Computed values

We ran PBEsol + non-self-consistent spin-orbit coupling on rescaled r²SCAN geometries on an unsupported (10-10) film with a thickness of 1.2 nm, made of hexagonal NbSi2 (P6_222) (17-layer slab, Si-terminated on both sides, outermost Si–Si interlayer spacing 0.66 Å before relaxation, transport along [0001] at 300 K) (remark: not checked against measurements) and found that its width-normalized ballistic conductance is 4.99 G₀/nm, its ballistic conductance per unit cross-sectional area is 0.323 ×10¹⁵ S/m², its ballistic conductance per unit area relative to bulk is 0.921 and its σ/σ_bulk in the constant relaxation time approximation with τ = τ_bulk is 0.390. When an O vacancy near the monoclinic-HfO2(001)/amorphous-SiO2 interface (0.5 Å into the monoclinic HfO2 from interface 2, total charge 0, reaction: the O vacancy + H2 → 2 H on its cations) is calculated with r²SCAN+rVV10 (remark: one path at one site in one model; the start is hardly a minimum; not checked against measurements), the activation energy of the forward reaction is 0.02 eV and the ΔE = E_final − E_initial is -2.49 eV. When Re on Y's site in YAl3N4 (Cm) (an ordered alloy) is calculated with r2SCAN meta-GGA (remark: this charge state isn't settled), the Q_Bader(Re), q = 0 is 1.18 e and the Q_Bader(Re), q = -2 is 0.21 e. When Sc at the Ga position complexed with the N self-interstitial (Sc_Ga–N_i) in wurtzite GaN (charge 0, C1 but nearly Cs symmetry, local vibrational mode: the 3rd highest of 3, in a phonon gap) is calculated with RPBE at r²SCAN's lattice (remark: its lab check passed, but had no case like this), the harmonic wavenumber ν̃ is 385 1/cm. When an unsupported (0001) film with a thickness of 0.65 nm, made of hexagonal Os (P6_3/mmc) (3 atomic layers thick, top surface covered by an ordered chlorine overlayer at 7.7 atoms nm⁻², T = 300 K, current ∥ [11-20]) is calculated with r2SCAN meta-GGA (remark: not checked against measurements; the adsorbed atoms are so close that they probably repel and overlap), the width-normalized ballistic conductance is 9.25 G₀/nm, the ballistic conductance per unit cross-sectional area is 1.11 ×10¹⁵ S/m², the ballistic conductance per unit area relative to bulk is 0.942, the σ/σ_bulk in the constant relaxation time approximation with τ = τ_bulk is 0.756 and the G_bal/G_bal,clean along the same crystal direction is 0.749. When an In atom (bonded to 5 O; to 6 O without the defect; 2.65 Å from the defect) at an O vacancy with one H 2.7 Å away (charge -1; as H on metal; the missing O was bonded to 1 Ga and 2 Zn; the metals nearest to the vacant site are Ga at 1.4 Å, Zn at 1.8 Å, Ga at 2.9 Å, Zn at 3.4 Å and Ga at 3.7 Å) in amorphous InGaZnO4 with a low mass density of 5.53 g cm⁻³ is calculated with HSE06 on r²SCAN geometries (remark: such values missed their lab check, which had only other elements; a learned potential made the glass; metals trap two of the electrons, and in HSE06 such forms are almost never as stable as charge +1), the ¹¹⁵In NQCC (C_Q) is -320 MHz. When gaseous OsH (name: osmium monohydride) is calculated with G0W0@ωB97X-D3(BJ)//ωB97X-D3(BJ) (remark: not checked against measurements), the electron binding energy of occupied level 7, numbered downward from the highest with degenerate levels taken together is 12.8 eV. When MoP(PF3)4 adsorbed on Mo/N-terminated β-Mo2N(001) is calculated with rev-vdW-DF2 (remark: a pose with a barely broken bond is lower; some starts fell apart, so it may be short-lived), the Bader charge on the adsorbate (net) is -1.27 e, the ΔΦ_ads at an area of 1.62 nm² per adsorbate is 0.69 eV and the highest harmonic wavenumber of the adsorbate is 855 1/cm. We ran r²SCAN+rVV10 on hydroxylated m-ZrO2(001) (7.5 bridging OH/nm²) after adsorption of 0.9 HF/nm² (surface unit cell of 1.07 nm²) (remark: from a provisional projection) and found that its mean ICOHP for H-O pairs where the added H binds to 1 O is -9.28 eV and its ICOBI bond index of the H–O bonds, averaged over added H with O coordination number 1 is 0.78. We ran rev-vdW-DF2 on the band of the bend of IrH bonded to 9 Ir (the higher in wavenumber of 2 such; one mode per cell) at the reacting site after the step Pt(MeCp)Me3 → C9H15Pt* + H* (Pt(MeCp)Me3 dissociates at a C-H bond of the ring's methyl) on bare Ir(111) surface (1.0 nm² supercell) (remark: not checked against measurements; the product may have lower forms) and found that its out-of-plane IR intensity per cell is 0.0 km/mol. When the band of the bend of OH bonded to Si (one mode per cell) at the reacting site after the step O-Hf(C5H5)(NMe2)(OH)* + H2O → O-Hf(C5H5)(OH)2* + HNMe2 (earlier: HfCp(NMe2)3 binds at O-H and loses NMe2 as HNMe2, then H2O replaces the grafted group's NMe2 with OH, releasing HNMe2) on SiO2(101) (α-cristobalite, 4.9 single silanols/nm²) (1.6 nm² supercell) is calculated with GGA-PBEsol (remark: not checked against measurements; the product may have lower forms; rough, from few k-points), the total in-plane IR intensity per cell (both components added) is 40 km/mol. When Sb diffusion by exchange with a vacancy in cubic ZrN (Fm-3m) (Zr-site substitutional–vacancy pair, vacancy also on the Zr site) is calculated with PBEsol on r²SCAN geometries (remark: not checked against measurements; activation energies built on it missed their lab check), the barrier to long-range 3D migration is 4.26 eV and the highest saddle-point energy for solute jumps, relative to the most stable solute–vacancy pair is 1.79 eV. When a Be interstitial defect (Be_i) in cubic RuSi (Pm-3m) is calculated with PBEsol on r²SCAN geometries (remark: not checked against measurements), the heat of solution of Be from bulk beryllium is 3.86 eV. We ran rev-vdW-DF2//r²SCAN+rVV10 on the reaction Si-N-H* + AlCl3 → Si-N-AlCl2* + HCl (next cycle's ligand exchange; following N-H* + SiCl4 → N-SiCl3* + HCl and then N-SiCl3* + NH3 → N-SiCl2(NH2)* + HCl and then N-SiCl2(NH2)* + NH3 → N-SiCl(NH2)2* + HCl and then N-SiCl(NH2)2* + NH3 → N-Si(NH2)3* + HCl; the grafted Si is bonded to one NH of the surface) on (0001)-oriented beta-Si3N4 with surface concentrations of 6.0 NH2/nm2 and 6.0 NH/nm2 (1.50 nm² surface cell) (remark: r2SCAN+rVV10 missed its lab check on barriers) and found that its intrinsic activation energy (adsorbed state to transition state) is 0.83 eV, its transition-state energy relative to the separated reactants is -1.49 eV, its Ea,rev (from adsorbed products) is 0.09 eV and its overall ΔE‡ including the desorption step (greatest rise from any state to any that follows it) is 1.11 eV. We ran transition-state theory with Eckart tunneling on PW6B95-D3(BJ)//ωB97X-D3(BJ) on the gas-phase ligand exchange via proton transfer HfI4 + (CH3)3CNH2 → Hf((CH3)3CNH)I3 + HI (remark: the same calculation in ωB97M-V missed its lab check on rates) and found that its log10 of the high-pressure-limit rate constant (cm³ molecule⁻¹ s⁻¹) at 100 °C is -22.0, its log10 of the high-pressure-limit rate constant (cm³ molecule⁻¹ s⁻¹) at 200 °C is -20.5, its log10 of the high-pressure-limit rate constant (cm³ molecule⁻¹ s⁻¹) at 300 °C is -19.5 and its log10 of the high-pressure-limit rate constant (cm³ molecule⁻¹ s⁻¹) at 400 °C is -18.8. When a 3-atom Sb cluster on Al(111) (lowest form found, unreacted with the surface) is calculated with GGA-PBEsol (remark: the same calculation in r2SCAN+rVV10 missed its lab check), the energy per atom to break the cluster up completely into isolated adatoms on the surface is -0.12 eV, the E_(N−1) + E1 − EN (adsorbed clusters and isolated adatom) is -0.11 eV and the mean adsorption energy per atom relative to free atoms (positive = exothermic) is 3.44 eV. We ran ωB97M-V//r²SCAN+rVV10 on the reaction Ti(CH3COO)4* + 4 H* (on O) → Ti vacancy holding 4 H + Ti(CH3COO)4(g) at a top Ti atom (originally bonded to 5 O) on bare anatase TiO2(101) (1.55 nm² cell) (remark: not checked against measurements; a state may be metastable; the last uptake includes an O atom's return to its site) and found that its energy required for desorption of the etch product is 3.95 eV. We ran r²SCAN + transition-state theory on interstitial H in amorphous In-Ga-Zn oxide (In:Ga:Zn = 2:3:1) (174-atom sample no. 5) (remark: a learned potential made the glass; not checked against measurements) and found that its D(H⁺)/D(D⁺) at 100 °C is 3.3, its D(H⁺)/D(D⁺) at 200 °C is 2.3 and its D(H⁺)/D(D⁺) at 300 °C is 1.9. When a regular Si-Si bond with an added Cl atom near the Si4O5N2/Si(001) interface (located in Si, interface 1 at a distance of 1.0 Å) is calculated with HISS (remark: one site in one model; not checked against measurements), the passivation energy E_pass vs. molecular Cl2 (EF = Ev + Eg/2 of Si, exothermic if negative) is -0.72 eV and the energy of passivation by HCl with elimination of 1/2 H2 (EF midway between the Si VBM and CBM, negative if exothermic) is 0.30 eV. We ran r2SCAN meta-GGA on an O atom (neighbours Zn at 1.94 Å (which has 4 O), Zn at 2.03 Å (3 O), In at 2.11 Å (5 O), Zn at 2.22 Å (5 O); 3.25 Å from the defect) at an O vacancy (charge 0; the missing O was bonded to 3 In and 2 Zn; nearest metals Zn at 1.6 Å, In at 1.9 Å, In at 2.4 Å, Zn at 2.4 Å and In at 2.7 Å) in non-crystalline In-Zn oxide of metal composition In:Zn = 1:2 (remark: not checked against measurements; a learned potential made the glass; includes a lasting rearrangement of the glass; with the core hole its sign may differ) and found that its O 1s XPS binding energy shift (initial-state approximation) referenced to the mean of all O sites in the defect-free film is -0.30 eV and its O 1s binding energy shift without final-state effects, relative to the same atom in the absence of the defect is -0.37 eV. When the gas-phase dissociative electron attachment e⁻ + Si(OMe)3(dmae) → Si(OMe)2(dmae)⁻ (rearranged) + OCH3 (dmae: 2-dimethylaminoethoxo) is calculated with ωB97M-V//ωB97X-D3(BJ) (remark: not checked against measurements), the thermodynamic threshold (T = 0 K) is 3.79 eV. We ran GGA-PBEsol on Au diffusion along the coincidence-site-lattice interface between Rh(111) and Al-terminated α-Al2O3(0001) (3:1 surface unit cells, twist angle 30°, in-plane strain in Al2O3 of -2.2% and -2.2%) (remark: the same calculation in r2SCAN missed its lab check; an idealized interface; the cell's two interfaces act on each other across the thin layer) and found that its energy of substitutional Au relative to the lowest-energy Au configuration there is 0.00 eV and its energy difference between the substitutional Au–vacancy pair on Rh sites and the most stable state of Au there is 0.88 eV. We ran HSE06 on r²SCAN+rVV10 geometries on Al0.75Sc0.25N, layered hexagonal, buckling suppressed by constraint, cation-site dopants Zn (4.17%) and Zr (4.17%) (zero pressure, one Al32Sc12Zr2Zn2N48 SQS) (remark: not checked against measurements) and found that its energy above the wurtzite phase is 93.3 meV per formula unit. When Si at the Hf position complexed with a Cu interstitial defect (Si_Hf–Cu_i) in monoclinic HfO2 (P2_1/c) (charge +2, spin 1/2, about C1 symmetry, nucleus: Hf with 7 O at 2.04 to 2.26 Å, 3.97 Å from the atom with the most spin) is calculated with PBEsol on HSE06 geometries, the site spin magnetisation (Voronoi-cell integration) is 0.004 electrons. When a freestanding nanowire (growth direction [100], diameter 0.82 nm) of cubic PtAl2 (Fm-3m) (18 atoms per unit cell, composition Al12Pt6, T = 300 K, transport along the wire axis) is calculated with r2SCAN meta-GGA (remark: not checked against measurements), the ballistic-limit conductance (chemical potential shift Δμ = -0.2 eV) is 3.22 G₀, the ballistic-limit conductance (chemical potential shift Δμ = -0.1 eV) is 3.74 G₀, the ballistic-limit conductance (chemical potential shift Δμ = +0.1 eV) is 3.50 G₀ and the ballistic-limit conductance (chemical potential shift Δμ = +0.2 eV) is 2.21 G₀. We ran r²SCAN ΔSCF on r²SCAN+rVV10 geometries on a surface P atom (bonded to 3 In, and to N of the adsorbate; 0.3 Å below the adsorbate-free surface's top heavy atom) beside reacted Sn(NMe2)4 (split into C6H18N3Sn (on In) and C2H6N (on P)) on bare InP(110) (coverage 0.68 per nm²) (remark: its lab check passed, but had no case like this; other products may be lower) and found that its BE(P 2p3/2) relative to E_vac of the surface prior to adsorption (single-line experimental calibration) is 134.46 eV, its P 2p3/2 chemical shift referenced to the substrate's own P 2p3/2 line is 1.14 eV, its initial-state term of ΔEB(P 2p3/2) relative to the substrate line is 0.74 eV and its core-hole screening contribution to the P 2p3/2 BE shift relative to the substrate signal is 0.40 eV. When the recoil ejection of GeCl from the surface of dimerized Ge(100) (2×1) with a single Cl chemisorbed on every dimer atom (kicked group GeCl, all atoms together (3 Ge-Ge bonds to the surface, Ge height 2.03 Å below the highest atom), launched at 25° to the outward surface normal, azimuth random among open directions, cell area 1.28 nm², 0 K) is calculated with r²SCAN molecular dynamics (remark: not checked against measurements), the estimated outward kinetic energy of the ejected GeCl2 after a recoil of 6.356 eV is 0.27 eV, the estimated outward kinetic energy of the ejected GeCl2 after a recoil of 7.013 eV is 0.78 eV and the estimated outward kinetic energy of the ejected GeCl2 after a recoil of 7.781 eV is 1.09 eV. We ran CCSD(T)//ωB97X-D3(BJ) on ion-pair production in the gas phase (e + GeCl3(OSiH3) → GeCl2(OSiH3)⁺ + Cl⁻ + e) (remark: not checked against measurements) and found that its thermodynamic threshold (T = 0 K) is 8.45 eV. When one Cl atom captured by the Nb monovacancy in tetragonal NbAl3 (I4/mmm) (Cl coordinated by 8 Al, vacancy formation energy included, Cl from HCl releasing H2, removed Nb referenced to elemental Nb) is calculated with r²SCAN+rVV10 on rescaled r²SCAN geometries (remark: not checked against measurements), the solution energy without ZPE correction is 4.06 eV and the E_sol incl. r2SCAN ZPE is 4.05 eV. When an O vacancy in amorphous In-Ga-Zn oxide (In:Ga:Zn = 4:1:1) (174-atom sample no. 3) is calculated with HISS (remark: a learned potential made the glass; not checked against measurements), the +2/0 transition level depth below the conduction band edge, from the global-minimum site of each charge state is -0.18 eV. We ran r²SCAN+rVV10 on Li-doped tetragonal (P42/nmc) HfO2 with Li on 6.25% of cation sites and compensating vacancies on 4.69% of O sites (zero pressure, one Hf30Li2O61 SQS) (remark: the tetragonal cell is distorted, and is tetragonal only on average) and found that its V/N_cation is 32.89 Å3. We ran harmonic transition-state theory on optB88-vdW//rev-vdW-DF2 on the step MoO(OH)Cl2* → MoOCl2* + OH* on the tetragonal polymorph of MoSi2, (110) facet, Mo/Si-terminated (remark: the same calculation in rev-vdW-DF2 missed its lab check on barriers) and found that its log10 of the rate constant of the forward reaction in s⁻¹ at 200 °C is 4.9, its log10 of the rate constant of the forward reaction in s⁻¹ at 300 °C is 6.2, its log10 of the rate constant of the forward reaction in s⁻¹ at 400 °C is 7.1 and its log10(k_rev/s⁻¹) at 300 °C, per site at unit coverages is 7.0.